Computed values

With r2SCAN, we obtain for Al$_2$AuPt [P4mm] an electrons per atom (filled shells, Pt 5d) of 9.1, a band centre from the Fermi level (filled shells, Pt 5d) of -3.66 eV, an electrons per atom (filled shells, Au 5d) of 9.6, a band centre from the Fermi level (filled shells, Au 5d) of -5.65 eV, an electrons per atom (filled shells, Al 3p) of 2.2 and a band centre from the Fermi level (filled shells, Al 3p) of -4.41 eV.
Calculations on Rh$_2$TaHf$_3$ [P4/mmm] with r2SCAN yield an electrons per atom (filled shells, Hf 5d) of 2.9, a band centre from the Fermi level (filled shells, Hf 5d) of -2.61 eV, an electrons per atom (filled shells, Ta 5d) of 4.0, a band centre from the Fermi level (filled shells, Ta 5d) of -1.70 eV, an electrons per atom (filled shells, Rh 4d) of 8.3 and a band centre from the Fermi level (filled shells, Rh 4d) of -3.35 eV.
Calculations on C$_3$H$_9$ClN$_2$O$_2$ [P2$_1$] with r²SCAN+rVV10 yield an electrons per atom (filled shells, C 2p) of 2.5, a band centre from the valence band top (filled shells, C 2p) of -5.14 eV, an electrons per atom (filled shells, H 1s) of 0.5, a band centre from the valence band top (filled shells, H 1s) of -6.01 eV, an electrons per atom (filled shells, O 2p) of 4.7 and a band centre from the valence band top (filled shells, O 2p) of -2.72 eV.
Calculations on AuIn2Te [R-3m] with r²SCAN+rVV10 yield an electrons per atom (filled shells, Au 5d) of 9.6, a band centre from the Fermi level (filled shells, Au 5d) of -4.67 eV, an electrons per atom (filled shells, In 5s) of 1.4, a band centre from the Fermi level (filled shells, In 5s) of -4.85 eV, an electrons per atom (filled shells, In 5p) of 1.7 and an electrons per atom (filled shells, Te 5s) of 1.7.